{"formula": "bare (0001) face of ruthenium", "case": "reaction nPrCOOH → C4H7O2* + H* (by O-H scission; nPrCOOH = butanoic acid), 1.01 nm² cell", "xc": "r2SCAN+rVV10", "remark": "not checked against measurements", "reaction energy (from the separated reactants to the adsorbed products, with the surface annealed) [eV]": -2.39}
{"formula": "perovskite polymorph of BaTiO3", "case": "(111) film at -2% biaxial strain, space group R3m, pseudocubic axes a ≤ b ≤ c, single domain at 0 K and fixed strain", "xc": "GGA-PBEsol", "remark": "the same calculation in r2SCAN+rVV10 missed its lab check; the cell is polar, so this may be a frozen ferroelectric's response; r2SCAN+rVV10 missed a lab check of how strain shifts anatase's soft mode", "polarization induced by 1 MV/cm (normal to the film, in the softer sense) [μC/cm²]": 5.86, "energy density stored at 1 MV/cm (normal to the film, in the softer sense) [J/cm³]": 3.17}
{"formula": "Ni in place of one Ti atom 4.7 Å below the Si-terminated C54-TiSi2(111) surface", "case": "axes a < b < c", "xc": "BEEF-vdW on rescaled rev-vdW-DF2 geometries", "remark": "the same calculation in rev-vdW-DF2 missed its lab check on pure metals; the clean surface is partly reconstructed", "substitution energy (Ni taken from ferromagnetic solid Ni, Ti returned to solid Ti) [eV]": 1.96}
{"formula": "the gas-phase dissociative ionization e⁻ + IrCl(OH) → Ir(OH) + Cl⁺ + 2 e⁻", "xc": "r2SCAN-D4//ωB97X-D3(BJ)", "remark": "not checked against measurements", "thermochemical threshold energy at 0 K [eV]": 17.23}
{"formula": "a-SiO2 with OH:Si = 1:6 (Si36O75H6 cell)", "case": "reaction Si-OH + NH3 → Si-NH2 + H2O of one molecule with one Si-OH bond, at one 1.61 Å bond picked for a low transition state, with the attacked Si bonded to 4 O, and the leaving O to 1 H and 1 Si at an angle of 131° to the bond", "xc": "r2SCAN+rVV10", "remark": "this method missed its lab check on reaction energies; the glass is a bond-switching model", "free energy of reaction (each gas at 1 bar, with the by-product removed to the gas, 25 °C) [eV]": 0.63, "free energy of reaction (each gas at 1 bar, with the by-product removed to the gas, 400 °C) [eV]": 0.60, "free energy of reaction (each gas at 1 bar, with the by-product removed to the gas, 900 °C) [eV]": 0.56}
{"formula": "pair of neutral Ne and Si atoms in vacuum", "case": "lowest electronic state found, relative to the separate atoms", "xc": "scalar-relativistic MP2", "remark": "not checked against measurements", "interaction energy (0.1 Å apart) [eV]": 10475.7, "interaction energy (0.125 Å apart) [eV]": 7359.0, "interaction energy (0.15 Å apart) [eV]": 5443.2, "interaction energy (0.2 Å apart) [eV]": 3256.6, "interaction energy (0.25 Å apart) [eV]": 2068.7, "interaction energy (0.3 Å apart) [eV]": 1369.0}
{"formula": "the first transition state in the aqueous cleavage of the Si-O bond of Si(OSiH3)2(CH3)-OSiH3 (a cluster model of a low-k organosilicate) by OH⁻", "case": "3 further explicit waters, etchant at 1 mol/L, associative path; at this point: Si-O forms", "xc": "ωB97M-V/SMD//B3LYP-D4", "Si-O Wiberg bond order (bond to the leaving group)": 0.70, "intrinsic atomic orbital charge on the central Si [e]": 1.78, "intrinsic atomic orbital charge on the leaving O [e]": -1.00, "Si-O Wiberg bond order (forming bond)": 0.19}
{"formula": "low-density a-InGaZnO4 (ρ = 4.75 g/cm³)", "case": "Ga atom (bonded to 4 O; 3.39 Å from the defect) at an O vacancy (charge +2; the missing O was bonded to 1 In and 2 Zn; nearest metals In at 2.3 Å, Zn at 2.5 Å, Zn at 2.8 Å, Ga at 3.2 Å and Ga at 3.4 Å)", "xc": "r2SCAN meta-GGA", "remark": "not checked against measurements; a learned potential made the glass; without the cell's charged background, about 0.2 eV higher per unit of positive charge; with the core hole its sign may differ", "initial-state Ga 1s binding-energy shift (relative to its element's mean in the defect-free film) [eV]": 0.69, "initial-state Ga 1s binding-energy shift (relative to the same atom without the defect) [eV]": 0.91}